First-principles data

A (10-10) thin film of PdCrSb<sub>2</sub> (about 7 Å thick, with Si for the outermost Sb) was studied in PBE, where its density of states within about 0.2 eV of the Fermi level equals 0.619 states/eV per atom, its spin polarisation near the Fermi level equals -1.94 % and its largest spin moment on one atom equals 3.072 μB.
Within PBEsol, AgAuCu2Al8 [C222] is found to have a mean distance from Ag to its 10 nearest neighbours of 2.696 Å.